{"compound": "indium zinc oxide (amorphous, 2 In per 1 Zn)", "system": "In atom (neighbours O at 2.10, 2.10 and 2.12 Å; H at 1.87 and 1.89 Å; nearest metal In at 3.15 Å; 1.7 Å from the defect) at an O vacancy holding two H (charge 0; as two H on metals; the missing O was bonded to 4 In; nearest metals In at 1.7 Å, In at 2.4 Å, In at 2.4 Å, In at 2.8 Å and Zn at 3.7 Å)", "method": "LAK ΔSCF on r2SCAN geometries", "remark": "not checked against measurements; a learned potential made the glass; includes a lasting rearrangement of the glass", "XPS chemical shift ΔEb of the In 3d level relative to its mean in the defect-free film [eV]": 0.22}
{"compound": "gallium nitride", "system": "Sn–In complex (SnGa–InGa), charge +1, atom: In with 4 N at 2.09 to 2.13 Å, part of the defect", "method": "HSE06 ΔSCF on r2SCAN geometries", "remark": "such values missed their lab check, which had only other elements", "In 3d core-level binding energy shift relative to substitutional In on the Ga site in charge state 0 [eV]": 0.46}
{"compound": "indium zinc oxide (amorphous, 1 In per 2 Zn)", "system": "In atom (neighbours O at 2.11, 2.11, 2.18, 2.18, 2.19 and 2.27 Å; nearest metal Zn at 3.10 Å), quenched structure 3, no defects", "method": "r2SCAN ΔSCF", "remark": "not checked against measurements; a learned potential made the glass", "XPS chemical shift ΔEb of the In 3d level relative to its mean in the defect-free film [eV]": -0.48}
{"compound": "amorphous mixed oxide of indium, gallium and zinc in the atomic proportions 2:1:1", "system": "In atom (neighbours O at 2.09, 2.13, 2.15, 2.19 and 2.22 Å; H at 1.83 Å; nearest metal Zn at 2.85 Å; 1.83 Å from the defect) at interstitial H (charge -1; as H on metal; nearest metals In at 1.8 Å, In at 1.9 Å, Zn at 2.7 Å, Zn at 3.0 Å and In at 3.2 Å)", "method": "LAK ΔSCF on r2SCAN geometries", "remark": "not checked against measurements; a learned potential made the glass; usually not the lowest form at this charge; without the cell's charged background, about 0.2 eV higher per unit of positive charge", "XPS chemical shift ΔEb of the In 3d level relative to its mean in the defect-free film [eV]": -0.58}
{"compound": "amorphous mixed oxide of indium, gallium and zinc in the atomic proportions 5:1:6", "system": "In atom (with a share of the trapped electrons; neighbours O at 2.10, 2.15, 2.18 and 2.58 Å; nearest metal Zn at 2.65 Å; 4.13 Å from the defect) at interstitial H (charge -1; as a hydroxyl; nearest metals Zn at 2.5 Å, Zn at 2.6 Å, Ga at 2.6 Å, Zn at 2.7 Å and Zn at 3.0 Å)", "method": "r2SCAN ΔSCF", "remark": "not checked against measurements; a learned potential made the glass; it may ionize in a larger cell; metals trap two of the electrons, and in HSE06 such forms are almost never as stable as charge +1; includes a lasting rearrangement of the glass; without the cell's charged background, about 0.2 eV higher per unit of positive charge", "XPS chemical shift ΔEb of the In 3d level relative to its mean in the defect-free film [eV]": -0.22}
{"compound": "amorphous mixed oxide of indium, gallium and zinc in the atomic proportions 1:2:1", "system": "In atom (neighbours O at 2.16, 2.16, 2.19, 2.24, 2.32 and 2.50 Å; nearest metal Zn at 2.99 Å), quenched structure 7, no defects", "method": "r2SCAN ΔSCF", "remark": "not checked against measurements; a learned potential made the glass", "XPS chemical shift ΔEb of the In 3d level relative to its mean in the defect-free film [eV]": 0.60}
{"compound": "amorphous mixed oxide of indium, gallium and zinc in the atomic proportions 4:1:1", "system": "In atom (neighbours O at 2.04, 2.09, 2.15 and 2.16 Å; H at 1.86 Å; nearest metal Ga at 3.15 Å; 1.86 Å from the defect) at interstitial H (charge -1; as H on metal; nearest metals In at 1.9 Å, In at 2.0 Å, In at 2.7 Å, In at 2.9 Å and In at 3.5 Å)", "method": "r2SCAN ΔSCF", "remark": "not checked against measurements; a learned potential made the glass; usually not the lowest form at this charge; without the cell's charged background, about 0.2 eV higher per unit of positive charge", "XPS chemical shift ΔEb of the In 3d level relative to its mean in the defect-free film [eV]": -0.06}
{"compound": "amorphous mixed oxide of indium, gallium and zinc in the atomic proportions 2:3:1", "system": "In atom (with a share of the trapped electrons; neighbours O at 2.14, 2.17 and 2.30 Å; nearest metal Zn at 2.74 Å; 1.99 Å from the defect) at an O vacancy with one H 3.0 Å away (charge -1; as H on metal; the missing O was bonded to 2 Ga and 1 Zn; the metals nearest to the vacant site are Zn at 1.8 Å, In at 2.0 Å, In at 2.5 Å, Ga at 3.3 Å and Ga at 3.5 Å)", "method": "LAK ΔSCF on r2SCAN geometries", "remark": "not checked against measurements; a learned potential made the glass; metals trap two of the electrons, and in HSE06 such forms are almost never as stable as charge +1; includes a lasting rearrangement of the glass; without the cell's charged background, about 0.2 eV higher per unit of positive charge", "XPS chemical shift ΔEb of the In 3d level relative to its mean in the defect-free film [eV]": -0.38}
{"compound": "indium gallium oxide (amorphous, 2 In per 1 Ga)", "system": "In atom (with a share of the trapped electrons; neighbours O at 2.15, 2.16, 2.21, 2.29 and 2.50 Å; nearest metal In at 3.01 Å; 2.0 Å from the defect) at an O vacancy (charge 0; the missing O was bonded to 3 In and 1 Ga; nearest metals In at 2.0 Å, In at 2.1 Å, In at 2.1 Å, Ga at 2.3 Å and Ga at 4.0 Å)", "method": "r2SCAN ΔSCF", "remark": "not checked against measurements; a learned potential made the glass; it may ionize in a larger cell", "XPS chemical shift ΔEb of the In 3d level relative to its mean in the defect-free film [eV]": -0.72}
{"compound": "amorphous In-Ga-Zn oxide (In:Ga:Zn = 5:1:3)", "system": "In atom (neighbours O at 2.07, 2.07, 2.10 and 2.15 Å; H at 1.81 Å; nearest metal Zn at 3.22 Å; 1.81 Å from the defect) at interstitial H (charge -1; as H on metal; nearest metals In at 1.8 Å, In at 1.9 Å, Zn at 2.7 Å, Zn at 3.4 Å and In at 3.4 Å)", "method": "HSE06 ΔSCF on r2SCAN geometries", "remark": "not checked against measurements; a learned potential made the glass; usually not the lowest form at this charge; includes a lasting rearrangement of the glass; without the cell's charged background, about 0.2 eV higher per unit of positive charge", "XPS chemical shift ΔEb of the In 3d level relative to its mean in the defect-free film [eV]": -0.32}
{"compound": "indium gallium oxide (amorphous, 3 In per 1 Ga)", "system": "In atom (with a share of the trapped electrons; neighbours O at 2.04, 2.23, 2.25, 2.37 and 2.39 Å; nearest metal In at 2.87 Å; 1.96 Å from the defect) at an O vacancy (charge 0; the missing O was bonded to 3 In and 1 Ga; nearest metals In at 1.8 Å, In at 2.0 Å, Ga at 2.1 Å, In at 2.7 Å and Ga at 3.7 Å)", "method": "LAK ΔSCF on r2SCAN geometries", "remark": "not checked against measurements; a learned potential made the glass; it may ionize in a larger cell", "XPS chemical shift ΔEb of the In 3d level relative to its mean in the defect-free film [eV]": -0.72}
{"compound": "indium phosphide", "system": "P–N complex (PIn–NP), charge 0, atom: In with 1 N at 2.12 Å and 3 P at 2.58 to 2.61 Å, 2.1 Å from the defect", "method": "HSE06 ΔSCF on r2SCAN geometries", "remark": "such values missed their lab check, which had only other elements; one k-point can split like atoms by about 0.3 eV", "In 3d core-level shift relative to the perfect crystal [eV]": -0.33}